Q: What does MACE-MPA-0 (machine-learned potential) give for TiTaSi2 (#25) (remark: without LO-TO splitting)?
A: The maximum zone-center phonon frequency (no LO-TO splitting) is 345 1/cm.

Q: What does LDA give for ZrTi2GeO8 (Cm) (+1.5% shear strain between [100] and [010]) (remark: doubtful)?
A: The hole eff. mass (directional harmonic avg.) is 2.306 m₀.

Q: What does vdW-DF-cx give for InGaSe2 (#187)?
A: The formation enthalpy is -0.53 eV/atom.

Task: estimate the r²SCAN result for hexagonal HfB2 (remark: without LO-TO splitting).
Answer: maximum zone-center phonon frequency (no LO-TO splitting) 824 1/cm

Task: estimate the PBE result for Sr2ZrHfO6 (#87).
Answer: computed band-gap energy 3.82 eV

Task: estimate the PBEsol result for zinc-blende AlP (remark: without LO-TO splitting).
Answer: maximum zone-center phonon frequency (no LO-TO splitting) 434 1/cm
Measurements on it find a zone-centre TO phonon of 54.5 meV (zincblende).

Q: What does LDA give for BaPbZr2O6 (#8)?
A: The cell volume per atom is 14.2 Å³/atom.

Q: What does PBE0@PBE give for cubic BaSnO3 (Pm-3m) (-1% uniaxial strain along [001])?
A: The computed lowest direct bandgap is 3.224 eV.
In the lab, unstrained BaSnO3 (cubic perovskite, Pm-3m) shows a smallest direct gap of 3.5 eV (approximate).